Simulation summary

* freestanding (0001)-oriented film of wurtzite AlN (P63mc, 6 cation layers thick), 2×2 lateral supercell (A = 33 Å²), Cl⁻ anions added on the positive polar face and H⁺ cations on the negative one, 2 per face: one-shot HSE06 on r2SCAN+rVV10 orbitals and geometries (remark: not checked against measurements; sensitive to the arrangement of H; the k-mesh can miss a band edge) ionisation potential at the positive polar surface 4.55 eV, ionisation potential at the negatively polarised face 5.64 eV, EA (positive polar face) 3.09 eV, χ (P⁻ surface) 4.18 eV, theoretical band gap (counting any surface states) 1.47 eV
* O-site N in amorphous In-Ga mixed oxide ([In]:[Ga] = 3:1), in place of an O atom that had three In nearest neighbors at 2.14, 2.19 and 2.28 Å: HISS (remark: a learned potential made the glass; not checked against measurements, and a related check on crystals missed; a single hole may be bound too weakly; one site in one model) Ec − ε(0/+) 0.43 eV, Ec − ε(−/0) 0.77 eV, ε(0/+) − Ev 2.86 eV, ε(−/0) − Ev 2.52 eV
* Nb (Im-3m), (111) single crystal, in-plane transport perpendicular to [10-1], fully diffuse surface scattering (p = 0): r2SCAN + a Boltzmann size-effect model (remark: not checked against measurements; the phonons aren't converged) resistivity of a 5 nm wide square wire at 295 K 27.1 micro-ohm cm, resistivity of a 10 nm wide square wire at 295 K 23.2 micro-ohm cm, resistivity of a 20 nm wide square wire at 295 K 21.3 micro-ohm cm
* adsorbed AlClI2 on Al/Rh-terminated RhAl(110): detailed balance with unit sticking on rev-vdW-DF2 (remark: this method missed its lab check on binding energies; a pose with a barely broken bond is lower; some starts fell apart, so it may be short-lived) log10(k_des/s⁻¹) at 200 °C -9.4, log10(k_des/s⁻¹) at 300 °C -4.9, log10(k_des/s⁻¹) at 400 °C -1.7
* Ni2Si (Pnma), (102) facet, outer planes as cut: Si/Si/Si/Si at depths of 0.0/0.1/0.2/0.3 Å, axes: 5.0 × 3.7 × 7.0 Å: optB88-vdW//rev-vdW-DF2 (remark: not checked against measurements) surface energy γ (at mid-range chemical potentials) 2.14 J m-2
* amorphous multicomponent oxide with In, Ga and Zn cations in a mole ratio of 5:1:6, Zn atom (neighbours O at 1.92, 1.98, 1.98 and 2.00 Å; H at 1.70 Å; nearest metal Zn at 2.83 Å; 1.7 Å from the defect) at interstitial H (charge 0; as H on metal; nearest metals Zn at 1.7 Å, In at 2.3 Å, In at 2.5 Å, In at 3.1 Å and Zn at 3.2 Å): HSE06 on r2SCAN geometries (remark: a learned potential made the glass; the structure isn't a minimum in HSE06; this form is never the stable one in HSE06) Ns↑ − Ns↓ in the atom's PAW sphere -0.013 electrons, p contribution to the atom's net spin in its projector augmented-wave (PAW) sphere -0.003 electrons, atomic d spin population ρd within the PAW radius 0.092 electrons
* alpha-quartz SiO2 (P3221), C–C defect pair (C_Si–C_O), charge -1, spin 1/2, about C1 symmetry, nucleus: O with 1 C at 1.42 Å and 1 Si at 1.61 Å, 2.41 Å from the atom with the most spin: r2SCAN on HSE06 geometries (remark: this charge is never the stable one) quadrupolar coupling constant χ of oxygen-17 -9.76 MHz, Voronoi spin population of the atom 0.019 electrons
* amorphous multicomponent oxide with In, Ga and Zn cations in a mole ratio of 2:2:1, O atom (neighbours Ga at 1.82 Å (which has 4 O), In at 2.11 Å (5 O), In at 2.27 Å (6 O); 2.36 Å from the defect) at interstitial H (charge -1; as H on metal; nearest metals In at 2.0 Å, Ga at 2.1 Å, In at 2.2 Å, Ga at 2.6 Å and Ga at 3.0 Å): LAK on r2SCAN geometries (remark: such values missed their lab check; a learned potential made the glass; usually not the lowest form at this charge) nuclear quadrupole coupling constant C_Q of ¹⁷O -4.79 MHz, EFG tensor asymmetry 0.85
* adsorbate-free Cu (100) facet, Si atom (in SiH2; bonded to 2 H, and to 4 Cu of the surface) of reacted SiH4 (split into SiH2 (on Cu) and 2 × H (on Cu)), θ = 0.99 nm⁻²: PBEsol ΔSCF on r2SCAN+rVV10 geometries (remark: its lab check passed, but had no case like this; other products may be lower) Si 2p3/2 binding energy (referenced to the Fermi level, calibrated to one measured line) 100.11 eV
* TiSi2 (Fddd), Ru at the Si position, a < b < c: DFT (PBEsol) (remark: not checked against measurements) defect formation energy relative to the lowest-energy Ru site at the Ti-rich limit where a native defect becomes spontaneous 0.08 eV, defect formation energy relative to the lowest-energy Ru site at the Si-rich limit where a native defect becomes spontaneous 5.37 eV, ΔEf relative to the most stable Ru site (midpoint chemical potentials) 2.72 eV
* amorphous gallium-zinc oxide (5:1 Ga:Zn), O atom (bonded to 2 Ga and 1 Zn; 3.02 Å from the defect) at an O vacancy (charge 0; the missing O was bonded to 2 Ga and 2 Zn; nearest metals Ga at 1.5 Å, Ga at 1.7 Å, Zn at 2.5 Å, Zn at 2.6 Å and Ga at 3.3 Å): HSE06 on r2SCAN geometries (remark: such values missed their lab check; a learned potential made the glass) nuclear quadrupole coupling constant C_Q of ¹⁷O 6.19 MHz
* hexagonal CdSe, Sb at the Se position: r2SCAN+rVV10 with HSE06 band edges (remark: a charge may not be stable; a further charge may be stable; this method missed its lab check) maximum stable charge state 3 e
* H-terminated GaN(0001) apart from the reaction site, reaction GaCl3(g) + NH2* → NH(GaCl2)* + HCl(g) (exchange with a surface group; the two bonds swap partners) at a surface Ga atom, 75% H coverage of the top-layer atoms, H bonded to a neighbouring Ga, lateral cell area 1.05 nm²: RPBE//r2SCAN+rVV10 (remark: not checked against measurements; the surface rearranged as it relaxed) adsorption energy before reaction (negative if bound) -1.27 eV, reaction energy after desorption of the gaseous product, relative to the separated reactants 0.41 eV, reaction energy excluding product desorption (separated reactants to adsorbed products) 0.35 eV, product desorption energy 0.06 eV
* LaF3 (0001) surface, ligand transfer F* + Sn(acac)2 → acac* + SnF(acac), which hands acac to a top La atom (originally bonded to 9 F), in-plane supercell area: 1.33 nm2: RPBE//r2SCAN+rVV10 (remark: not checked against measurements; the ligand ends on another atom) ΔEr from isolated reactants to desorbed products 0.18 eV, E_des of the gaseous product -0.52 eV
* reaction HF + Ge(OH)(GeH3)2(SiH3) → GeH4 + GeF(OH)(GeH3)(SiH3) in aqueous solution, 1 molar in pure water, molecules treated as undissociated, explicit solvent omitted: LC-ωPBE-D3(BJ)/SMD//B3LYP-D4 (remark: checked against only a few measurements; the continuum hydrates HF too weakly) Gibbs free energy of reaction at 25 °C -37.6 kJ mol⁻¹
* amorphous Al2O3 with 7.2 OH per 100 Å² of surface, tricarbonyl(trimethylenemethane)ruthenium adsorbed on a full inhibitor layer of ethanol (bound by EtOH + OH* → C2H5O* + H2O; 5.4 per nm²), lateral cell area 1.11 nm², under 10 Pa of gas: transition-state theory on optB88-vdW//r2SCAN+rVV10 (remark: not checked against measurements; one patch of a glass that a learned potential made; the slab has a lower form; with estimated vibrations) log₁₀ of the equilibrium fractional surface coverage of the undissociated molecule at 250 °C, reactions excluded -7.2
* the reaction CH2CCHC(CH2)O* → CH2CCHCCH2* + O* on Mo(111): rev-vdW-DF2 (remark: not checked against measurements) energy of reaction with all species adsorbed separately -0.55 eV
* one Zn atom on free-standing monolayer 1H-TaS2 with one Ta vacancy, at the transition state for passing through: rev-vdW-DF2 vertical distance from the sheet midplane 0.84 Å, net atomic charge of Zn from Bader analysis 0.78 e, Hirshfeld magnetic moment of Zn 0.01 μB, net spin moment 0.24 μB, nearest-neighbor Zn–S distance 2.26 Å, nearest-neighbor Zn–Ta distance 3.04 Å
* isolated neutral He–Hf atom pair, lowest electronic state found, unrestricted calculation: scalar-relativistic r2SCAN net number of unpaired spins at a separation of 0.35 Å 4, net number of unpaired spins at a separation of 0.4 Å 4, net number of unpaired spins at a separation of 0.45 Å 2, net number of unpaired spins at a separation of 0.5 Å 2, net number of unpaired spins at a separation of 0.6 Å 2, net number of unpaired spins at a separation of 0.7 Å 2
* Ru(0001), with a quarter layer of O in hcp hollows (2×2), O atom (in CO; bonded to C) of the adsorbed product of the step Ru(dmbd)(CO)3 → Ru(dmbd)(CO)2* + CO* (dmbd = 2,3-dimethylbutadiene), coverage 0.99 per nm²: r2SCAN on r2SCAN+rVV10 geometries (remark: the product may have lower forms) O Bader charge (ground state) -1.14 e, Bader charge on core-ionised O, counting the hole's positive charge -0.72 e, Bader electron gain ΔN of the adsorbate in response to core ionization (overestimates the transferred charge) 0.97
* β-Si3N4(0001) with 6.0 NH2 and 6.0 NH per nm², reaction N-H* + N-Si(SiCl3)Cl2* → (N)2Si(SiCl3)Cl* + HCl (later ligand exchange; following N-H* + Si2Cl6 → N-Si(SiCl3)Cl2* + HCl; the grafted Si is bonded to one NH of the surface; SiCl3 = trichlorosilyl), 1.50 nm² cell: r2SCAN+rVV10 (remark: not checked against measurements; may be largely strain; other bonds change too) reaction energy to the separated products 1.87 eV, ΔE_rxn (adsorbed products, before desorption) 0.75 eV, product desorption energy 1.12 eV
* amorphous gallium-zinc oxide (1:5 Ga:Zn), O atom (neighbours Ga at 1.86 Å (which has 3 O), Zn at 2.02 Å (4 O), Zn at 2.07 Å (4 O), Zn at 2.10 Å (4 O); 2.69 Å from the defect) at an O vacancy (charge +1; the missing O was bonded to 2 Ga and 1 Zn; nearest metals Ga at 1.8 Å, Ga at 2.0 Å, Zn at 2.6 Å, Zn at 3.0 Å and Zn at 3.4 Å): r2SCAN meta-GGA (remark: a learned potential made the glass; this form is never the stable one in HSE06) Ns↑ − Ns↓ in the atom's PAW sphere 0.004 electrons, p contribution to the atom's net spin in its projector augmented-wave (PAW) sphere 0.048 electrons
* InAs (F-43m) with O replacing 1.56% of the As atoms (2.8×10²⁰ cm⁻³), ordered doping with neutral centers, lattice parameters constrained to undoped r2SCAN+rVV10 values, excluding spin-orbit coupling: r2SCAN meta-GGA (remark: not checked against measurements; its carriers are neither clearly free nor bound; the conduction band edge is ill-defined) doping-induced shift of the lowest level of the split conduction band edge -0.349 eV, spectral weight of the lowest level formed by splitting of the conduction band edge Ec 68 %, doping-induced energy shift of the second level from the bottom of the split CB edge manifold 0.550 eV, spectral weight of the second-lowest level of the split conduction band edge 29 %
* amorphous WO3 with an OH density of 4.1 nm⁻², as a model of native W oxide, reaction O-H* + Ru(tmm)(CO)3 → O-Ru(CO)3(tmm·H)* (Ru(tmm)(CO)3 = tricarbonyl(trimethylenemethane)ruthenium), 1.46 nm² periodic slab model: HSE06-D3(BJ)//r2SCAN+rVV10 (remark: not checked against measurements; one patch of a glass that a learned potential made) adsorbed-product state energy with respect to the isolated reactants -1.07 eV
* bixbyite In2O3 (Ia-3), interstitial H next to interstitial O, charge 0, spin 1/2, about C1 symmetry, nucleus: In with 7 O at 2.16 to 2.39 Å and 1 H at 2.43 Å, 2.18 Å from the atom with the most spin: HSE06 hybrid DFT (remark: this charge is never the stable one; the isotropic part lacks core polarization) isotropic hyperfine coupling constant a_iso for ¹¹⁵In -137 MHz, axial hyperfine parameter b for indium-115 (with A∥ = a + 2b) 2.96 MHz
* second transition state in the aqueous cleavage of the Si-N bond of Si(NH2)2-NH in the ring Si(NH2)2NH(SiH2NH)2 (a cluster model of silicon nitride) by OH⁻, 3 further explicit waters, etchant at 1 mol/L, associative path; at this point: H transfer: B3LYP-D4/C-PCM Si–N distance to the leaving group 1.763 Å, absolute value of the imaginary frequency 894 cm^-1
* 3C-SiC, Sb at the C position, defect charge +1, concentration 1e20 cm⁻³, carrier-phonon scattering not included: r2SCAN + T-matrix and Boltzmann transport (remark: this method missed its lab check on dopants that give free carriers; the defect's scattering is probably a little low; may not be converged in the phonon mesh) lattice thermal conductivity suppression (1 − κL/κL,0) at 300 K 64 %, defect contribution to the thermal resistivity at 300 K 3.5 m K/kW
* amorphous indium-zinc oxide (1:2 In:Zn), O atom (bonded to 3 Zn; 3.44 Å from the defect) at an O vacancy (charge +2; the missing O was bonded to 3 In and 1 Zn; nearest metals In at 2.3 Å, Zn at 2.5 Å, In at 2.7 Å, In at 3.2 Å and In at 3.3 Å): LAK on r2SCAN geometries (remark: such values missed their lab check; a learned potential made the glass) nuclear quadrupole coupling constant C_Q of ¹⁷O 4.51 MHz
* interstitial K atom in a-SiC:H with 42% H, +1 charge state, Fermi level at the middle of the gap, averaged over supercells using the most stable site in each: PBEsol on r2SCAN geometries (remark: not checked against measurements; the glass is a bond-switching model; the glass settled further in some cells) solution energy with respect to elemental bulk K -0.33 eV, solution energy referenced to the isolated K atom -1.26 eV
* amorphous Si4O5N2, reaction Si-O + H2O → Si-OH + H-O of one molecule with one Si-O bond, at one 1.64 Å bond picked for a low transition state, with the attacked Si bonded to 3 O and 1 N, and the leaving O to 2 Si at an angle of 94° to the bond: r2SCAN+rVV10 (remark: a learned potential made the glass) theoretical band gap Eg at Γ of the pristine host (no molecule present) 3.99 eV, theoretical zone-center band gap of the supercell with the intact molecule next to the reaction site 4.01 eV, theoretical supercell bandgap at the Γ point in the transition state 4.07 eV, theoretical Γ–Γ gap of the periodic cell in the product configuration 3.95 eV
* clean Si(100)-p(2×2) surface with asymmetric dimers, In atom (bonded to 3 C, and to Si of the surface) of intact adsorbed InMe3, θ = 0.85 nm⁻²: r2SCAN on r2SCAN+rVV10 geometries (remark: at best metastable, as a reacted form is lower) In Bader charge (ground state) 1.11 e, Bader charge on core-ionised In, counting the hole's positive charge 1.39 e, Bader electron gain ΔN of the adsorbate in response to core ionization (overestimates the transferred charge) 0.33
* Ag6 cluster on defective freestanding 1L-MoS2, with 1 of every 16 top-face S atoms missing, lowest-energy 3D or upright configuration: r2SCAN+rVV10 shortest intracluster Ag–Ag distance 2.67 Å, min. distance to a surface sulfur atom 2.51 Å, sum of the Bader charges of the cluster atoms 0.78 e, cluster-projected net spin moment, Hirshfeld scheme 0.1 μB, energy to detach the cluster from the support with its shape held frozen (positive if bound) 4.38 eV